At the r2SCAN meta-GGA level, V₇Cr₆ in R-3m, rhombohedral (+4.5% biaxial strain in the (0001) plane, other dimensions held) shows a mean nearest-neighbor separation of 2.482 Å, a shortest center-to-vertex distance in the V coordination polyhedron of 2.339 Å and a first-shell V bond distance (max.) of 3.082 Å.
According to r2SCAN+D3(BJ), InTeBr in C2/m, monoclinic (on the lattice of RhTeBr) has a mean nearest-neighbor separation of 2.733 Å and an avg. NN distance at the In site (6 neighbors) of 2.784 Å.
At the r2SCAN meta-GGA level, CsCuAs in C2/m, monoclinic (-0.5% biaxial strain in the (100) plane) (remark: doubtful: the k-mesh, or the interpolation on it, may be too coarse) shows a mean nearest-neighbor separation of 2.721 Å, a shortest center-to-vertex distance in the Cu coordination polyhedron of 2.313 Å and a first-shell Cu bond distance (max.) of 2.510 Å.
At the r2SCAN meta-GGA level, HfZr2Mg3 in I4/mmm (-3% biaxial strain in the (110) plane, other dimensions held) shows a mean nearest-neighbor separation of 2.963 Å, a shortest center-to-vertex distance in the Mg coordination polyhedron of 2.959 Å and a first-shell Mg bond distance (max.) of 2.980 Å.
According to DFT (PBEsol), Fe₉Al₂Pt in P-3m1, trigonal (on the lattice of Fe9Al2In) has a mean nearest-neighbor separation of 2.566 Å and an avg. NN distance at the Pt site (12 neighbors) of 2.597 Å.
According to HSE06 hybrid DFT, Cd₂Mg₄S₅Se in P3m1, trigonal (+3% shear strain between [11-20] and [0001]) has a mean nearest-neighbor separation of 2.484 Å, a shortest center-to-vertex distance in the Se coordination polyhedron of 2.574 Å and a first-shell Se bond distance (max.) of 2.605 Å.
According to r2SCAN meta-GGA, B27 titanium monosilicide (+1.5% shear strain between [010] and [001]) has a mean nearest-neighbor separation of 2.470 Å, a shortest center-to-vertex distance in the Ti coordination polyhedron of 2.562 Å and a first-shell Ti bond distance (max.) of 2.753 Å.
According to r2SCAN meta-GGA, Pd2Cu7Sn3 in Imm2 (on the lattice of Ni2Cu7Sn3) has a mean nearest-neighbor separation of 2.611 Å and an avg. NN distance at the Pd site (12 neighbors) of 2.698 Å.
At the r2SCAN meta-GGA level, ordered Hf₁.₅Zr₀.₅C in Pm, monoclinic (+2% uniaxial strain along [010], other dimensions held) shows a mean nearest-neighbor separation of 2.267 Å, a shortest center-to-vertex distance in the Zr coordination polyhedron of 2.314 Å and a first-shell Zr bond distance (max.) of 2.322 Å.
According to HSE06 hybrid DFT, Rb₂PbSe₂ in Ibam, orthorhombic (on the lattice of Rb2PbTe2) has a mean nearest-neighbor separation of 3.316 Å and an avg. NN distance at the Se site (2 neighbors) of 3.021 Å.
According to r2SCAN meta-GGA, TiNb4 in C2/m (+1.6% uniaxial strain along [100], other dimensions held) has a mean nearest-neighbor separation of 2.821 Å, a shortest center-to-vertex distance in the Ti coordination polyhedron of 2.821 Å and a first-shell Ti bond distance (max.) of 3.309 Å.
According to HSE06 hybrid DFT, Sc₂YAlN₄ in P4mm, tetragonal (on the lattice of Sc2InAlN4) has a mean nearest-neighbor separation of 2.100 Å and an avg. NN distance at the Y site (6 neighbors) of 2.256 Å.